## non-crystalline InGaZnO<sub>4</sub>, O atom (bonded to 1 In, 1 Ga and 2 Zn; 2.64 Å from the defect) at interstitial H (charge -1; as a hydroxyl; nearest metals Ga at 2.3 Å, Ga at 2.4 Å, Zn at 2.4 Å, In at 2.6 Å and Zn at 2.7 Å)
DFT-r2SCAN results
remark: not checked against measurements; a learned potential made the glass; it may ionize in a larger cell; metals trap two of the electrons, and in HSE06 such forms are almost never as stable as charge +1; includes a lasting rearrangement of the glass; without the cell's charged background, about 0.2 eV higher per unit of positive charge; with the core hole its sign may differ
initial-state O 1s core-level binding energy shift relative to the O average in the defect-free film: 0.27 eV
initial-state contribution to the O 1s binding energy shift, referenced to the same atom with no defect present: 0.25 eV

## amorphous In2O3, O atom (bonded to 4 In; 3.17 Å from the defect) (the lower in shift of 2 such) at an O vacancy (charge +2; the missing O was bonded to 3 In; nearest metals In at 2.2 Å, In at 2.4 Å, In at 2.6 Å, In at 3.2 Å and In at 3.6 Å)
DFT-r2SCAN results
remark: not checked against measurements; a learned potential made the glass; without the cell's charged background, about 0.2 eV higher per unit of positive charge; with the core hole its sign may differ
initial-state O 1s core-level binding energy shift relative to the O average in the defect-free film: 0.26 eV
initial-state contribution to the O 1s binding energy shift, referenced to the same atom with no defect present: 0.03 eV